| compound | symmetry | functional | result |
|---|---|---|---|
| Ir1 Pd5 Ti2 | Pbam | r2SCAN meta-GGA | Ti 3d orbital occupancy per atom 2.7; band center ε_3d − EF of occupied Ti states -2.64 eV; Ir 5d orbital occupancy per atom 8.0; band center ε_5d − EF of occupied Ir states -2.95 eV; Pd 4d orbital occupancy per atom 9.2; band center ε_4d − EF of occupied Pd states -3.32 eV |
| As2 Co1 Sr1 V1 | I4̄m2 | r2SCAN meta-GGA | V 3d orbital occupancy per atom 4.0; band center ε_3d − EF of occupied V states -1.96 eV; Co 3d orbital occupancy per atom 7.8; band center ε_3d − EF of occupied Co states -2.33 eV; As 4s orbital occupancy per atom 1.7; band center ε_4s − EF of occupied As states -11.44 eV |
| Ce2 O4 Pu1 Te1 | P4/mmm | r2SCAN+U | Ce 5d orbital occupancy per atom 1.4; band center ε_5d − EF of occupied Ce states -4.28 eV; Ce 4f orbital occupancy per atom 1.1; band center ε_4f − EF of occupied Ce states -0.75 eV; Pu 6d orbital occupancy per atom 1.3; band center ε_6d − EF of occupied Pu states -5.03 eV |
| Ge1 Ir1 Ti1 | Ima2 | r2SCAN meta-GGA | Ge 4p orbital occupancy per atom 3.1; band center ε_4p − EF of occupied Ge states -4.47 eV |
| Ag6RuF12 | R-3 | r2SCAN meta-GGA | Ag 4d orbital occupancy per atom 9.7; VBM-referenced center of mass of the occupied Ag 4d partial DOS -1.51 eV; Ru 4d orbital occupancy per atom 5.5; VBM-referenced center of mass of the occupied Ru 4d partial DOS -4.66 eV; F 2p orbital occupancy per atom 5.6; VBM-referenced center of mass of the occupied F 2p partial DOS -4.49 eV |
| Co1 Ni2 Sn4 | R3̄m | r2SCAN meta-GGA | Sn 5p orbital occupancy per atom 2.7; band center ε_5p − EF of occupied Sn states -3.61 eV |
| Rh1 Ru1 Y4 | I4₁/amd | r2SCAN meta-GGA | Y 4d orbital occupancy per atom 1.9; band center ε_4d − EF of occupied Y states -1.92 eV; Ru 4d orbital occupancy per atom 7.6; band center ε_4d − EF of occupied Ru states -1.96 eV; Rh 4d orbital occupancy per atom 8.5; band center ε_4d − EF of occupied Rh states -2.71 eV |
| ScHfSb2 | R-3m | r2SCAN meta-GGA | Sb 5p orbital occupancy per atom 3.9; band center ε_5p − EF of occupied Sb states -3.44 eV |